Computed values

formula & case & method & remark & result \\
\hline
pristine (0001) facet of β-phase Si3N4 & surface Si atom (bonded to 3 N, and to O of the adsorbate; 0.2 Å below the adsorbate-free surface's top heavy atom) beside reacted HCOOH (split into OH (on Si) and CHO (on N and Si)), adsorbate coverage of 0.67 per nm² & PBEsol ΔSCF on r2SCAN+rVV10 geometries & its lab check passed, but had no case like this; the surface is metastable, as it has a lower form; other products may be lower & Si 2p3/2 BE (vs. E_vac of the adsorbate-free surface, one-point calibration to experiment) 107.79 eV; EB(Si 2p3/2) − EB(substrate Si 2p3/2) 1.07 eV \\
Si(100)-(2×1), with one OH and one H on each dimer, and every OH on the same side of the row & surface Si atom (bonded to O and 2 Si, and to Cl of the adsorbate; 1.5 Å below the adsorbate-free surface's top heavy atom) beside reacted SnCl4 (split into Cl3Sn (on Si) and Cl (on Si)), coverage 0.85 per nm² & r2SCAN ΔSCF on r2SCAN+rVV10 geometries & its lab check passed, but had no case like this; the surface is metastable, as it has a lower form; other products may be lower & Si 2p3/2 BE (vs. E_vac of the adsorbate-free surface, one-point calibration to experiment) 105.36 eV; EB(Si 2p3/2) − EB(substrate Si 2p3/2) 1.79 eV; initial-state part of BE(Si 2p3/2) − BE(substrate Si 2p3/2) 1.17 eV; Si 2p3/2 final-state shift vs. the substrate line 0.62 eV \\